Simulation summary

Ga$_{2}$Al$_{2}$P$_{3}$Sb in No. 8 by HSE06 hybrid DFT => mean nearest-neighbour (NN) distance of gallium for a coordination number of 4 2.451 Å
TaZr$_{2}$W$_{2}$Mo in No. 38 by DFT-LDA => volume 17.2 Å^3/atom
Al$_{3}$BN$_{4}$ in No. 215, +1% biaxial strain in the (110) plane, other dimensions held by PET-OMat-S (machine-learned potential) => E$_{strained}$ − E$_{unstrained}$ 3.332 meV atom⁻¹, mean in-plane stress (negative in compression) 5.476 GPa
Ta$_{2}$NbWGe$_{2}$Si$_{6}$ in No. 107 by BEEF-vdW => volume 14.9 Å^3/atom